Calculated properties

According to DFT (r2SCAN), Sr3Pb(CO3)4 (R32) has a number of electrons in occupied 2p states per O atom of 4.8 and a mean energy of the filled oxygen 2p states measured from the valence band edge of -3.16 eV. At the DFT (r2SCAN) level, Sc2Rh2Zn (C2/c) shows an unscreened free-carrier plasma energy ħω_p of 3.15 eV, a minimum Drude plasma frequency over polarization directions of 2.62 eV, a lowest plasmon excitation energy of 11.76 eV, an opaque-surface solar absorptance α_sol of 45 %, a daylight transmittance of a 10 nm film of 23 % and a width of the hyperbolic frequency range of 0.00 eV. According to r2SCAN+rVV10 shifted to the HSE06 gap, the strontium lead iodide SrPb2I6 (C2/m) has a direct optical absorption onset E_onset at 1 μm⁻¹ of 3.50 eV, a theoretical energy difference ΔE (absorption onset minus band gap) of 0.09 eV, a direct optical absorption onset E_onset at 10 μm⁻¹ of 4.03 eV, an absorption coefficient at 589 nm from direct transitions of 0.00 per μm and a theoretical maximum power conversion efficiency of a 0.5 μm thick solar cell from direct absorption of 1.2 %. At the DFT (r2SCAN) level, intermetallic TiGa2Al (I-4m2) shows a K0 of 115 GPa.